First-principles data

PBEsol gives 2-atom Pt nucleus on a W(110) substrate (no chemical reaction with the support) (remark: the same calculation in r2SCAN+rVV10 missed its lab check) an energy of the heaped or upright form less the flat-lying form of 3.90 eV.
r2SCAN gives Ge diffusing interstitially in ZB indium(III) phosphide (path: the lowest for long-range travel, charge +2) (remark: this method missed its lab check) a lowest principal value of the elastic dipole difference, saddle point minus orientation-averaged ground state (positive = expansive) of -3.4 eV, an intermediate principal value of the saddle-point elastic dipole tensor relative to the orientation-averaged ground state (positive = expansive) of 3.8 eV and a largest principal value of the saddle-point elastic dipole tensor relative to the orientationally averaged ground-state dipole tensor (positive for lattice expansion) of 3.8 eV.
r2SCAN gives an O atom (bonded to 2 Ga and 1 Zn; to 1 Ga and 2 Zn without the defect; 2.75 Å from the defect) at interstitial H (charge -1; as H on metal; nearest metals Zn at 1.6 Å, Zn at 1.7 Å, Zn at 2.4 Å, Zn at 2.8 Å and Ga at 3.5 Å) in amorphous oxide of Ga and Zn in the atomic ratio 2:1 (remark: such values missed their lab check; a learned potential made the glass; usually not the lowest form at this charge; includes a lasting rearrangement of the glass) a ¹⁷O quadrupole coupling constant (C_Q) of 4.75 MHz and a η (EFG) of 0.60.
HSE06 gives a-Ga₂O₃:H_i (site average) (remark: a learned potential made the glass; not checked against measurements; leaves out levels buried in the valence band, so may be too shallow; some of its traps are shallow in r2SCAN, and may ionise in a larger cell) a filled Kohn-Sham defect level relative to the conduction band minimum (charge -1, as a hydroxyl beside two trapped electrons) of -2.00 eV.